When a HfZr4C4(1 0 1) slab (I4/m, no. 87) (11.8-Å-thick slab) is calculated with PBEsol, the density of states within about 0.2 eV of the Fermi level is 0.382 states/eV per atom.